Calculated properties

Task: estimate the r2SCAN+rVV10 result for CuZrTe2 in P-3m1, No. 164.
Answer: density 7.38 g/cm³, cohesive energy 4.39 eV/atom and states at Fermi level 0.49 per eV per atom